We ran PBEsol on r²SCAN geometries on Re migration by the interstitial mechanism in Pd2Si in P-62m and found that its Re magnetic moment at the saddle point is 0 μB.

We ran rev-vdW-DF2 on Al(N(CH3)2)3(a) + ZrBr4(a) → Al(N(CH3)2)3Br(a) + ZrBr3(a) on Al-terminated D023-ZrAl3 (110) (remark: this method missed its lab check) and found that its energy barrier measured from the isolated adsorbed reactants is 1.38 eV.